V12GeAs3 [Fm-3, cubic] was studied in PET-MAD-S 1.6 (machine-learned potential), where its energy of formation equals -0.49 eV per atom.
Cu2V2Se3S3 [Pm, monoclinic] (uniaxially strained by +0.75% along [001]) was studied in r2SCAN+D3(BJ), where its lattice constant a equals 6.528 Å, its lattice constant b equals 3.282 Å, its lattice constant c equals 8.944 Å, its density equals 5.243 g/cm³, its mean distance to the nearest neighbour equals 2.361 Å and its shortest distance from S to its first shell of neighbours equals 2.305 Å.